Simulation summary

A C atom (bonded to 3 H and C; one of 2 alike) of intact adsorbed AlMe2(OiPr) on adsorbate-free Ir (111) facet (coverage = 0.98/nm2) was studied in PBEsol ΔSCF on r2SCAN+rVV10 geometries (remark: not checked against measurements; partly dissociated, with a bond stretched by over 18%), where its core-level C 1s binding-energy shift (relative to C bonded to 3 H and C in gaseous AlMe2(OiPr), after adding the adsorbate-free surface's work function) equals -0.38 eV. Within HSE06 ΔSCF on r2SCAN+rVV10 geometries, a C atom (in C4H10AlO; bonded to 3 H and C; one of 2 alike) of the adsorbed product of the step O-H* + AlMe2(OiPr) → O-AlMe(OiPr)* + CH4 on α-cristobalite SiO2(101) with 4.9 single silanols per nm² (coverage 0.61 per nm²) (remark: not checked against measurements; the product may have lower forms) is found to have a chemical shift of the C 1s binding energy against C with 3 H and one C as neighbours in the free AlMe2(OiPr) molecule of -0.42 eV. A C atom (in C7H20NSi, which has no bond to the surface; bonded to 3 H and C; one of 2 alike) of reacted SiMe3(NEt2) (turned into C7H20NSi (with H from the slab, with no bond to the surface)) on Ru(0001) with one fcc-bound H atom per top-layer Ru atom (coverage = 0.99/nm2) was studied in r2SCAN ΔSCF on r2SCAN+rVV10 geometries (remark: not checked against measurements; other products may be lower; the hole is probably overscreened in this small cell; a charge-transfer final state, so the main line may lie higher), where its core-level C 1s binding-energy shift (relative to C bonded to 3 H and C in gaseous SiMe3(NEt2), after adding the adsorbate-free surface's work function) equals 1.10 eV and its final-state (screening) part of the C 1s shift (relative to C bonded to 3 H and C in gaseous SiMe3(NEt2), after adding the adsorbate-free surface's work function) equals -1.40 eV. Within r2SCAN ΔSCF on r2SCAN+rVV10 geometries, a C atom (in C5H7O2; bonded to H and 2 C) of reacted acetylacetone (enol) (split into C5H7O2 (on Hf) and H (on O)) on bare, unpassivated (-111) surface of the monoclinic polymorph of HfO2 (coverage = 0.76/nm2) (remark: not checked against measurements; other products may be lower) is found to have a shift in carbon 1s binding energy from that of carbon bonded to hydrogen and 2 carbon atoms in acetylacetone vapour of -0.59 eV, an initial-state part of the C 1s shift (relative to C bonded to H and 2 C in gaseous Hacac) of 0.67 eV and a final-state (screening) part of the C 1s shift (relative to C bonded to H and 2 C in gaseous Hacac) of -1.26 eV. A C atom (in C3H7Cl2Si; bonded to 3 H and C) of reacted Si(nPr)Cl3 (split into C3H7Cl2Si (on O) and Cl (on Mo)) on O(2×1)/Mo(110) with threefold-hollow adsorption at θ_O = 0.5 (coverage = 0.89/nm2) was studied in r2SCAN ΔSCF on r2SCAN+rVV10 geometries (remark: not checked against measurements; other products may be lower), where its core-level C 1s binding-energy shift (relative to C bonded to 3 H and C in gaseous Si(nPr)Cl3, after adding the adsorbate-free surface's work function) equals -1.17 eV, its initial-state part of the C 1s shift (relative to C bonded to 3 H and C in gaseous Si(nPr)Cl3, after adding the adsorbate-free surface's work function) equals 0.39 eV and its final-state (screening) part of the C 1s shift (relative to C bonded to 3 H and C in gaseous Si(nPr)Cl3, after adding the adsorbate-free surface's work function) equals -1.56 eV. A C atom (bonded to 2 H and 2 C) of intact adsorbed Si(nPr)Cl3 on amorphous Al2O3 with a surface OH density of 7.2 nm⁻² (coverage = 0.90/nm2) was studied in PBEsol ΔSCF on r2SCAN+rVV10 geometries (remark: not checked against measurements; one small patch, and a learned potential made the glass; the surface is metastable, as it has a lower form; at best metastable, as a reacted form is lower; a bond of the surface opens), where its core-level C 1s binding-energy shift (relative to C bonded to 2 H and 2 C in gaseous Si(nPr)Cl3) equals -1.05 eV. A C atom (in C2H6N; bonded to 3 H and N; one of 2 alike) of reacted ZrCp(NMe2)3 (split into C9H17N2Zr (on O and Zn) and C2H6N (on Ga)) on bare amorphous InGaZnO4 substrate (coverage = 0.86/nm2) was studied in HSE06 ΔSCF on r2SCAN+rVV10 geometries (remark: not checked against measurements; one small patch, and a learned potential made the glass; other products may be lower), where its C 1s binding energy shift with respect to C bound to 3 H and one N in gas-phase CpZr(NMe2)3 equals 0.30 eV. Within RPBE ΔSCF on r2SCAN+rVV10 geometries, a C atom (bonded to 3 H and Al, and to Rh of the surface) of intact adsorbed AlMeCl2 on bare Rh(111) (coverage 1.01 per nm²) (remark: not checked against measurements) is found to have a core-level C 1s binding-energy shift (relative to C bonded to 3 H and Al in gaseous AlMeCl2, after adding the adsorbate-free surface's work function) of -1.77 eV. A C atom (in C4H10Al; bonded to 3 H and C; one of 2 alike) of the adsorbed product of the step N-H* + AlEt3 → N-AlEt2* + C2H6 on Si3N4(0001) (β phase, NH2: 6.0 nm⁻², NH: 6.0 nm⁻²) (coverage = 0.67/nm2) was studied in r2SCAN ΔSCF on r2SCAN+rVV10 geometries (remark: not checked against measurements; the product may have lower forms), where its C 1s core-level shift with respect to C bound to 3 H and one C in gas-phase triethylaluminum equals -1.77 eV, its initial-state part of the C 1s shift (relative to C bonded to 3 H and C in gaseous AlEt3) equals -0.62 eV and its final-state (screening) part of the C 1s shift (relative to C bonded to 3 H and C in gaseous AlEt3) equals -1.15 eV. Within PBEsol ΔSCF on r2SCAN+rVV10 geometries, a C atom (in CH3; bonded to 3 H, and to Si of the surface) of reacted AlMe3 (split into C2H6AlCl (with Cl from the slab, with no bond to the surface) and CH3 (on Si)) on Cl-terminated Si(100)-(2×1) (one Cl per dimer atom) (coverage = 0.85/nm2) (remark: not checked against measurements; other products may be lower) is found to have a shift in C 1s binding energy from that of C bonded to 3 H and Al in gaseous trimethylaluminum (TMA) of -0.19 eV. A C atom (in C5H7O2; bonded to 3 H and C; one of 2 alike) of reacted acetylacetone (enol) (split into C5H7O2 (on In) and H (on O)) on clean In2O3(111) (bixbyite, space group Ia-3) (coverage = 0.56/nm2) was studied in PBEsol ΔSCF on r2SCAN+rVV10 geometries (remark: not checked against measurements; other products may be lower), where its C 1s CLS (zero at C attached to 3 H and C in gas-phase acacH, with a heavy-atom bond length of 1.49 Å) equals -1.01 eV. Within PBEsol ΔSCF on r2SCAN+rVV10 geometries, a C atom (bonded to O and 2 C, and to W of the surface) of intact adsorbed acetone on bare W(110) (coverage 0.88 per nm²) (remark: not checked against measurements) is found to have a core-level C 1s binding-energy shift (relative to C bonded to O and 2 C in gaseous acetone, after adding the adsorbate-free surface's work function) of -3.51 eV. Within RPBE ΔSCF on r2SCAN+rVV10 geometries, a C atom (bonded to O and 2 C, and to Si of the surface) of intact adsorbed acetone on clean NiSi(010) (Pnma setting, b the shortest axis) (coverage = 0.89/nm2) (remark: not checked against measurements; the thin slab distorts; the surface is metastable, as it has a lower form) is found to have a core-level C 1s binding-energy shift (relative to C bonded to O and 2 C in gaseous acetone, after adding the adsorbate-free surface's work function) of -3.60 eV. Within HSE06 ΔSCF on r2SCAN+rVV10 geometries, a C atom (bonded to 2 O and C, and to O of the surface) of intact adsorbed acetic acid on bare, unpassivated (-111) surface of the monoclinic polymorph of ZrO2 (coverage = 0.75/nm2) (remark: not checked against measurements; at best metastable, as a reacted form is lower) is found to have a ΔEB(C 1s) relative to C coordinated by 2 O and one C in AcOH gas of -0.83 eV. A C atom (in C2H6In; bonded to 3 H and In; one of 2 alike) of the adsorbed product of the step O-H* + InMe3 → O-InMe2* + CH4 on hydroxylated wurtzite ZnO(0001), with 5.6 bridging OH per nm² (coverage 0.92 per nm²) was studied in PBEsol ΔSCF on r2SCAN+rVV10 geometries (remark: not checked against measurements; the slab has an unscreened polarization field; the product may have lower forms), where its C 1s core-level shift (CLS) referenced to C with 3 H and one In as bonded neighbors in the free TMIn molecule equals -2.30 eV. A C atom (bonded to 1 H at 1.09 Å and 3 Si at 1.98 to 2.01 Å; 4.8 Å from the defect's centre; 0.5 Å into the amorphous SiO2 from the interface at the Si face (0001) of 4H-SiC) at interstitial H (charge -1; 5.3 Å into the amorphous SiO2 from the interface at the Si face (0001) of 4H-SiC) in a stack of nitrided SiO2 on the (0001) and (000-1) faces of 4H-SiC was studied in PBEsol ΔSCF on HSE06 geometries (remark: atoms' shifts narrowly missed their lab check; one small model of the interface; atoms move off their sites), where its C 1s core-level shift relative to the same atom in the defect-free structure equals -0.25 eV, its ΔEB^initial(C 1s) vs. the same atom without the defect equals -0.27 eV and its C 1s ΔBE, final-state part (with defect minus without, same atom) equals 0.02 eV. Within RPBE ΔSCF on r2SCAN+rVV10 geometries, a C atom (in C4H11NSi; bonded to 3 H and C; C-C 1.51 Å) of reacted SiH3(NEt2) (split into C4H11NSi (on Al and Ru) and 2 × H (on Ru)) on pristine RuAl (110) facet (coverage = 1.00/nm2) (remark: not checked against measurements; other products may be lower) is found to have a core-level C 1s binding-energy shift (relative to C bonded to 3 H and C in gaseous SiH3(NEt2), after adding the adsorbate-free surface's work function) of -1.31 eV. A C atom (bonded to 2 O and C) of intact adsorbed acetic acid on bare GaAs(110) (coverage 0.74 per nm²) was studied in r2SCAN ΔSCF on r2SCAN+rVV10 geometries (remark: not checked against measurements; less sure, as electrons probably drifted into a level that the hole pulls down), where its ΔEB(C 1s) relative to C coordinated by 2 O and one C in AcOH gas equals -1.61 eV and its core-hole screening contribution to the C 1s binding energy shift with respect to C bound to 2 O and another C in gaseous AcOH equals -3.37 eV.